According to r2SCAN+rVV10, Fe2TeO5 (P21) has a net spin moment of 0.00 μB per atom.
According to r2SCAN+rVV10, GaAl4As5 (P21) has a computed bandgap of 1.81 eV.